Computed values

A Ga atom (bonded to 4 O; 3.35 Å from the defect) at interstitial H (charge -1; as H on metal; nearest metals Zn at 1.7 Å, Zn at 1.8 Å, Ga at 3.3 Å, In at 3.5 Å and In at 3.6 Å) in low-density amorphous InGaZnO4 (5.24 g/cm³) was studied in HSE06 on r2SCAN geometries (remark: such values missed their lab check; a learned potential made the glass; usually not the lowest form at this charge; includes a lasting rearrangement of the glass; the sign means little, as η is near 1), where its gallium-71 quadrupolar coupling C_Q equals 15.1 MHz. Within HSE06-D3(BJ)//r2SCAN+rVV10, the reaction N-H* + MoOCl4 → N-MoOCl3* + HCl on a-Si2N2O with NH2, OH and NH surface densities of 1.7, 3.4 and 3.4 nm⁻² (1.18 nm² surface unit cell) (remark: r2SCAN+rVV10 missed its lab check on barriers; a lower path may exist; its edge-sharing tetrahedra may be unusually reactive; one patch of a glass that a learned potential made; other bonds change too; the slab has a lower form) is found to have an activation barrier from the adsorbed state of 0.95 eV and a ΔE_TS (vs. separated reactants) of -0.30 eV. A copper substitutional on aluminum (CuAl) in alpha-alumina (space group R-3c) (energetically preferred configuration in each charge state) was studied in HSE (remark: the supercell may bias an open shell's anisotropy; not checked against measurements), where its hydrostatic strain-induced shift in formation energy for charge state q = 0 at ΔV/V = -1.5% equals 54 meV, its hydrostatic strain-induced shift in formation energy for charge state q = 0 at ΔV/V = +1.5% equals -53 meV, its formation enthalpy change of the defect in charge state 0 with -2% equibiaxial strain in the (001) plane equals 111 meV, its formation enthalpy change of the defect in charge state 0 with +2% equibiaxial strain in the (001) plane equals -124 meV, its ΔE_form (-1% strain, uniaxial stress ∥ [100], q = 0, most stable orientation) equals 20 meV and its ΔE_form (+1% strain, uniaxial stress ∥ [100], q = 0, most stable orientation) equals -21 meV. Within HSE, interstitial H near the interface of HfO2/SiO2 on Si(110) (2.3 Å into the amorphous HfO2 from interface 3, the second interface of SiO2 with HfO2, bonded to 1 O at charge +1, bonded to 3 Hf at charge -1) (remark: one site in one model) is found to have a M_tot (spin) for charge state 0 of 1 Bohr magnetons, a d_min of the H atom (bond to Hf, q = 0) of 2.317 Å, an IAO charge on the hydrogen atom (q = 0) of 0.06 e and a highest Hirshfeld atomic spin density, on H, q = 0 of 0.57 Bohr magnetons. substitutional Cu on Ru sites at the Σ3 (112)[1-10] STGB in CsCl-structured RuAl (1.15 at/nm² of solute) was studied in r2SCAN + Landauer transport (remark: this method missed its lab check on pure metals' clean boundaries; may not be converged), where its ΔRA relative to the clean boundary equals 0.127 fΩ m², its specific resistance (resistance × area) equals 0.782 fΩ m², its R̄ equals 51.6 % and its area-normalised Landauer conductance, G/A equals 0.6592 ×10¹⁵ S/m². Within HSE06-D3(BJ)//r2SCAN+rVV10, the etch step Cl2(g) → Cl (on a further Si) + Cl (on a further Si), with the surface's Si-Si parted (the first reaction of Cl2 near the Si-Si back bond of (*Si)SiF3; once the site has reacted with 2 F2) on F-Si(100) surface (2×1, 1 F on each dimer atom) (1.18 nm² supercell) (remark: its k-points omit Γ, so the gap may be too wide) is found to have a calculated HOMO–LUMO gap of the thin slab before the step, including surface states of 2.08 eV, a slab HOMO energy vs. vacuum before the reaction step of -7.27 eV, a pre-reaction lowest unoccupied energy level of the slab with respect to vacuum of -5.18 eV, a calculated band gap of the thin slab at the transition state, including surface states of 1.85 eV and a calculated HOMO–LUMO gap of the thin slab with the reaction products adsorbed, including surface states of 2.14 eV. NH-precovered Ru(0001) (9.8 NH per nm²) with adsorbed NH2NH (1.02 nm² surface supercell) was studied in RPBE//rev-vdW-DF2 (remark: the same calculation in rev-vdW-DF2 missed its lab check on clean surfaces; the layer rearranges into a higher form than its reference, and a lower one may exist), where its ΔE_form (ref. NH3(g) and H2(g)) equals 3.00 eV and its adsorption energy difference from the bare surface (positive if weaker) equals 1.92 eV. Within r2SCAN+rVV10, wurtzite AlN with 4.17% Sb on the cation sublattice (σ = 0, monodomain, single SQS configuration, Al46Sb2N48) (remark: this method missed its lab check) is found to have a d33 piezoelectric coefficient of 3.9 pm/V, a d31 piezoelectric coefficient of -1.7 pm/V, a d15 piezoelectric coefficient of -1.8 pm/V and a clamped-film piezoelectric coefficient d33,f along c of 2.94 pm/V. Within r2SCAN on HSE06 geometries, a nickel substitutional on hafnium (NiHf) in baddeleyite-type hafnium oxide (charge +2, spin 1, about C1 symmetry, nucleus: O with 1 Ni at 2.01 Å and 3 Hf at 2.19 to 2.58 Å, 2.96 Å from the atom with the most spin) (remark: a lower, rearranged state exists; in a test radical the isotropic part was over 25% off the all-electron value) is found to have an isotropic ¹⁷O hyperfine constant A_iso of -9.11 MHz and a ¹⁷O dipolar hyperfine coupling T (A∥ = a_iso + 2T) of -7.34 MHz. Within HISS, an O-vacancy defect with NH added, near the a-HfO2/a-In2O3 heterointerface (5.4 angstroms inside the HfO2 (amorphous) from interface 1) (remark: one site in one model; not checked against measurements) is found to have a binding energy (positive if bound) relative to a free NH radical, charge +1 before and after of 4.63 eV and a binding energy (positive if bound) relative to a free NH radical, charge 0 before and after of 6.54 eV. Within r²SCAN, sodium diffusion by exchange with a vacancy in cobalt disilicide (space group Fm-3m) (Si-site substitutional–vacancy pair, vacancy also on the Si site) is found to have a Bader charge on Na at the saddle point of 0.76 e, a magnetic moment of Na at the transition state of 0.0 Bohr magnetons, a saddle-point relaxation volume of 4.6 Å^3, a minimum Na-Co distance at the transition state of 2.43 Å and a minimum Na-Si distance at the transition state of 2.58 Å. An ordered monolayer of the thiol C12H23F3S (R-SH → RS* + ½ H2, R = 12,12,12-trifluorododecyl) on adsorbate-free Mo(110) surface (4.77 molecules/nm², 1 per cell) was studied in BEEF-vdW on rev-vdW-DF2 geometries (remark: not checked against measurements), where its monolayer formation energy per molecule from the uncoated substrate and the vapor (negative values favorable) equals -2.88 eV and its substrate workfunction (WF) before SAM deposition equals 4.79 eV. The reaction Zr-O + H2 → Zr-H + H-O of one molecule with one Zr-O bond in ZrO2 glass (reaction product for a single bond of length 2.07 Å selected for low TS energy, target Zr bound to 6 O, departing O bound to 3 Zr at 126° and 129° from the bond) was studied in r2SCAN+rVV10 (remark: a learned potential made the glass; other bonds change too; the attacked bond doesn't fully break), where its Bader atomic charge Q of the attacked zirconium centre equals 2.64 e, its partial charge (Bader) on the leaving O equals -1.34 e, its partial charge (Bader) on the attacking H of the molecule equals -0.56 e and its net atomic charge of the transferred H from Bader analysis equals 0.66 e. A Zn atom (bonded to 4 O at 1.97 to 2.02 Å) in amorphous indium-zinc oxide (1:1 In:Zn) (sample 4, generated by quenching, no defect introduced) was studied in LAK on r2SCAN geometries (remark: such values missed their lab check; a learned potential made the glass), where its ⁶⁷Zn quadrupole coupling constant (C_Q) equals 32.6 MHz. A Zn atom (bonded to 4 O; 2.50 Å from the defect) at interstitial H (charge +1; as a hydroxyl; nearest metals Zn at 2.4 Å, Zn at 2.5 Å, In at 2.6 Å, Zn at 2.7 Å and Zn at 3.0 Å) in amorphous In-Ga-Zn oxide (In:Ga:Zn = 1:3:2) was studied in r²SCAN (remark: not checked against measurements; a learned potential made the glass; without the cell's charged background, about 0.2 eV higher per unit of positive charge; with the core hole its sign may differ), where its initial-state zinc 1s core-electron binding energy minus its mean value in the film without defects equals -0.07 eV and its ΔE_B(Zn 1s, initial state) with respect to the same site in the defect-free cell equals 0.12 eV. interstitial H in amorphous In-Ga-Zn oxide (In:Ga:Zn = 1:1:2) (162-atom sample no. 8) was studied in HISS + transition-state theory with r2SCAN prefactors (remark: a learned potential made the glass; the activation energy is too high, to judge by measurements), where its effective activation energy of defect diffusion, charge state +1, 100 to 400 °C equals 1.13 eV and its log10 of the diffusion pre-exponential factor D_0 in cm²/s, charge state +1, 100 to 400 °C equals -1.9.